Calculated properties

We ran vdW-DF2 on AlCl3 adsorbed on a bare TiN(100) slab (molecular adsorption, coverage 0.86 nm⁻²) and found that its shortest Al_ads–N_surf bond distance is 1.88 Å.
When AlMe3 adsorbed on bare cubic TaN(100), distorted (coverage 0.65 per nm², intact) is calculated with vdW-DF2 (remark: the thin slab distorts; the surface is metastable, as it has a lower form), the shortest Al_ads–N_surf bond distance is 1.95 Å.
When dimethylaluminum chloride on clean ZrN(100) (molecular adsorption, coverage 0.73 nm⁻²) is calculated with rev-vdW-DF2, the shortest Al_ads–N_surf bond distance is 1.92 Å.
When AlMeCl2 adsorbed on β-Si3N4(0001) with 6.0 NH2 and 6.0 NH per nm² (coverage 0.67 per nm², intact) is calculated with r²SCAN+rVV10, the shortest Al_ads–N_surf bond distance is 1.95 Å, the shortest N-H···Cl hydrogen bond length, from surface H to acceptor Cl is 2.55 Å, the largest adsorption-induced change in Al-Cl bond length is 0.077 Å, the largest adsorption-induced change in Al-C bond length is 0.025 Å and the largest adsorption-induced change in C-H bond length is 0.004 Å.